{"compound": "oxidation of the Al–P bond in the AlP cluster model AlCl2(H2O)-PH2 by H2O2 in aqueous solution", "system": "extra explicit H2O: 3, etchant: 1 mol/L, reaction type: multistep oxidation", "method": "PBE0-D3(BJ)/SMD//B3LYP-D4", "remark": "this method missed its lab check; the metal has fewer neighbors than in many solids, so may react far more easily than its film; the metal may hold too few waters; ωB97M-V's barriers on metals are below measured ones", "Gibbs energy barrier at 25 °C (largest rise from the reactants or any minimum reached first) [kJ/mol]": 69.2, "log10 of the Eyring rate per bond in s⁻¹ (25 °C, 1 mol/L of etchant)": 0.7}
{"compound": "α-cristobalite SiO2(101) with 4.9 single silanols per nm²", "system": "band of the O-H stretch of hydrogen-bonded OH bonded to Si (the higher in wavenumber of 2 such; one mode per cell) at the reacting site before the step Sn-O-H* + HfCl4 → Sn-O-HfCl3* + HCl (earlier: SnCl4 binds at O-H and loses Cl as HCl, then H2O replaces the grafted group's Cl with OH, releasing HCl (three times)), 1.6 nm² cell", "method": "r²SCAN+rVV10", "remark": "such values missed their lab check in r2SCAN+rVV10; rough for a hydrogen-bonded group", "anharmonic wavenumber (Morse estimate) [cm-1]": 3164}
{"compound": "bilayer of GaSe-type GaInSe2 (Se-Ga-In-Se from the bottom) on SnSe2 in AbC AccA stacking", "system": "site order bottom to top, uppercase = anion, coherently strained layers", "method": "r²SCAN+rVV10", "remark": "not checked against measurements", "interlayer spacing between the facing atomic planes [Å]": 3.199, "electrostatic potential step (vacuum above minus below) [mV]": -196.9, "interlayer shear mode of rigid layers [cm-1]": 13.8, "interlayer breathing mode of rigid layers [cm-1]": 25.2, "electron transfer from the lower layer to the upper [×10¹² cm⁻²]": -2.84}
{"compound": "cobalt", "space_group": "P63/mmc", "system": "(10-10)[0001] shear loading, all other σij = 0", "method": "RPBE", "true shear stress (at 9.6% shear strain) [GPa]": 5.68, "true shear stress (at 10.5% shear strain) [GPa]": 5.30}
{"compound": "unsupported (010) nanosheet comprising 8 cationic layers of orthorhombic Pbcn-ZrO2", "system": "indices defined for lattice constants 5.0, 5.6, 5.2 Å, nothing adsorbed", "method": "r²SCAN+rVV10", "remark": "not checked against measurements; the Pbcn crystal isn't quite a minimum; it may have no barrier to the lower form; only metastable", "effective coordination number in cation layer 3 (counted from the surface, mean of both faces)": 5.8, "effective coordination number in cation layer 4 (counted from the surface, mean of both faces)": 5.8}
{"compound": "zinc-blende AlAs", "space_group": "F-43m", "system": "O on As's site next to O on As's site, charge +2, C2v symmetry, local vibrational mode: the 2nd highest of 10 found about its light atoms, shared by the defect's O and O", "method": "RPBE at r²SCAN's lattice", "remark": "further local modes may be missing", "harmonic wavenumber (64-site cell, one k-point) [cm-1]": 458}
{"compound": "cubic boron arsenide", "system": "manganese atom occupying a boron lattice site, total spin moment of 4 μB in the 0 charge state and 5 μB in the -1 charge state", "method": "HISS", "remark": "such values missed their lab check", "emission width at 0 K (electron capture at charge 0) [eV]": 0.12, "emission width at 0 K (hole capture at charge -1) [eV]": 0.12}
{"compound": "adsorbed SiHI2 on CoSi(100) (mixed Co/Si termination, Co precoverage 20.5 nm⁻²)", "system": "1.17 nm² surface supercell", "method": "RPBE//rev-vdW-DF2", "remark": "the same calculation in rev-vdW-DF2 missed its lab check on clean surfaces; an adsorbed state may be short-lived", "formation energy (against HI(g), SiH4(g) and H2(g)) [eV]": -2.57, "change in adsorption energy from the clean surface (positive if weaker) [eV]": -0.09}